DFT results

formula  space group  theory  energy above hull (E<sub>hull</sub>) [meV per atom]  atomization energy per atom [eV/atom]  ρ [g/cm³]  spin-orbit-corrected formation energy per atom [eV/atom]
HgK<sub>2</sub>O<sub>6</sub>Se<sub>2</sub>  R-3m  r²SCAN  19  3.41  4.86  -1.199
B<sub>4</sub>Mg<sub>10</sub>O<sub>20</sub>SnTi  C2/m  r²SCAN  0.0  5.84  3.69  -2.881